Calculations on a TaN(10-10) (P-6m2)/RuAl(110) (Pm-3m) junction with r2SCAN+rVV10 yield a W_sep of 3.18 J/m^2, a shortest film–substrate distance of 1.99 angstrom and a contact potential difference Φ(TaN) − Φ(RuAl) of 0.633 eV.

With r2SCAN+rVV10 with HSE06 band edges, we obtain for 1L antimonene/1T-TaS2 (remark: this method failed a lab check: a barrier's change between two contacts, against spectra) a φ_Bn of 1.32 eV and a φ_Bp of 0.150 eV.

With r2SCAN+rVV10, we obtain for a CdF2(111) (Fm-3m)/PbTi3O7(001) (P2_1/m) junction a W_sep of 1.26 J/m^2, a shortest film–substrate distance of 1.99 angstrom and a dipole potential step across the interface of -0.600 eV.

With r2SCAN+rVV10, we obtain for a WTe2(001) (Pmn2_1)/PtAs2(100) (Pa-3) junction (remark: this method failed a lab check: work of separation) a W_sep of 0.468 J/m^2.